Compound  System  Theory  Remark  log10 of the Eyring rate constant per bond (s⁻¹) at 80 °C and 1 M etchant
the aqueous cleavage of the Si-H bond of SiH(NH2)2-H (a cluster model of hydrogen-rich nitride or polysilazane) by HF  3 further explicit waters, etchant at 1 mol/L, associative path  r²SCAN-D4/SMD//B3LYP-D4  this method missed its lab check; the change with temperature is unreliable; probably overstates the barrier, as another protonated group would leave first  1.4